Simulation summary

| compound | case | functional | remark | saturation packing density, limited by available sites or by a loss of over 0.6 eV in energy gain relative to the first molecule [molecules per nm²] |
|---|---|---|---|---|
| methylated amorphous SiO2 (a model of SiOCH), with 2.8 Si-CH3 and 1.4 OH per nm² | inhibitor layer of butylamine (bound by BuNH2 + OH* → C4H10N* + H2O), 1.45 nm² cell | r²SCAN+rVV10 | this method missed its lab check on layers' densities and losses; another form might fill its gaps; one patch of a glass that a learned potential made; the slab may have a lower form; this layer may not form | 0.7 |
| amorphous HfO2 surface with an OH density of 6.7 nm⁻² | inhibitor layer of aniline (bound by aniline + OH* → C6H6N* + H2O), in-plane cell area 1.19 nm² | ωB97M-V//r²SCAN+rVV10 | r2SCAN+rVV10 missed its lab check on layers' densities and losses; one patch of a glass that a learned potential made; the full layer is unfavourable at 200 °C and 100 Pa | 4.2 |